formula  case  theory  remark  result
α-cristobalite SiO2(101) with 4.9 single silanols per nm²  band of the antisymmetric Si-O stretch of O bonded to two Si (one mode per cell) at the reacting site after the step O-H* + SiMe3(NC4H8) → O-SiMe2(NC4H8)* + CH4, 1.6 nm² cell  r²SCAN+rVV10  not checked against measurements; the product may have lower forms  IR intensity per cell with the field normal to the surface 190 km/mol
H-terminated Si(100)-(2×1) (one H per dimer atom)  band of the bend of CH bonded to two C and Ru (the 4th highest in wavenumber of 5 such; 4 modes per cell) at the reacting site after the step Si-H* + Ru(EtCp)(dmpd) → Si-Ru(EtCp)* + Hdmpd (dmpd = 2,4-dimethylpentadienyl), 1.2 nm² cell  GGA-PBEsol  not checked against measurements; the product may have lower forms; rough, from few k-points  in-plane IR intensity per cell (x + y) 36 km/mol